Simulation summary

Compound  Symmetry  Case  Method  Remark  Result
B₄N₂PAs  Cm, no. 8  -  r²SCAN  -  mean atomic volume 9.3 A^3/atom
MnRbSe₂  I-4m2, no. 119  -  SCAN  -  density of states within about 0.2 eV of the Fermi energy 0.435 states/eV per atom; mean Fermi speed 3.437 10⁵ m/s; spin polarization near E_F 100 %; largest atomic spin magnetic moment 3.948 Bohr magnetons
NiPtFe₆  P4/mmm, no. 123  ordering with P4/mmm symmetry, 67% of pairs unlike  PET-OMat-S (machine-learned potential)  -  mean atomic volume 12.3 A^3/atom
Ru₂La₂MgLiSi₄  C222, no. 21  -  r²SCAN  -  mean atomic volume 18.4 A^3/atom
ZnAlInS2Te2  C2  -  mBJ  doubtful  direction-averaged hole mass m_h (harmonic mean) 0.616 m₀
CuBaPS₄  I-4, no. 82  -  r²SCAN  -  c33 31.68 GPa; c44 7.52 GPa; Poisson's ratio from the Hill-averaged bulk and shear moduli 0.373; isotropic aggregate V_P 3.838 km/s; v_t (polycrystal) 1.729 km/s; Θ_D (elastic) 195.5 K
CdMgBa₂As₄  I-4m2, no. 119  -  r²SCAN  -  E_form -0.89 eV/atom
HgLi₂SiS₂Se₂  Fmm2, no. 42  -  DFT-LDA  -  modulus of rigidity (Hill average) 17.17 GPa; isotropic Young's modulus in the Voigt–Reuss–Hill (VRH) scheme 45.72 GPa; Poisson's ratio from the Hill-averaged bulk and shear moduli 0.331; isotropic aggregate V_P 3.843 km/s; v_t (polycrystal) 1.931 km/s
Al2Zr2TeSe  P4mm  -1% biaxial strain in the (110) plane  r²SCAN  -  out-of-plane strain normal to (110) 2.663 %
SrO₂ (strontium dioxide)  I4/mmm, no. 139  -  DD-RSH-CAM  -  computed min. direct gap 6.638 eV
TiSiC₂  P6₃mc, no. 186  -  SCAN  -  direction-averaged hole mass m_h (harmonic mean) 0.694 m₀
TaTi3Si4C8  R3m  -  r2SCAN+SOC  -  density of states within about 0.4 eV of the Fermi energy 0.163 states/eV per atom